Calculated properties

crystal	symmetry	system	functional	result
tin carbide	P6_3mc, hexagonal	+1.5% shear, axes [1-100] and [11-20]	DFT-PBEsol	harmonic average of the effective mass of holes over crystal directions 0.203 mₑ; E_strain 0.985 meV/atom; tangential stress 1.317 GPa
PtSe2	-	sheet, -2.4% uniaxial strain in its plane, at right angles to a shortest lattice vector	GLLB-SC	harmonic average of the effective mass of holes over crystal directions 1.160 mₑ
SnTi2Ca3O9	Amm2, orthorhombic	-	LAK	harmonic average of the effective mass of holes over crystal directions 2.696 mₑ
AlGa2LuSe6	R3, rhombohedral	-	DFT-PBEsol	harmonic average of the effective mass of holes over crystal directions 0.721 mₑ